First-principles data

According to r²SCAN+rVV10 with HSE06 band edges, I on Te's site in K2Te (Fm-3m) (in the growth that favours it most) has a formation energy with Fermi level at valence band top (charge +1) of -2.03 eV and a formation energy with Fermi level at valence band top (charge 0) of 0.82 eV.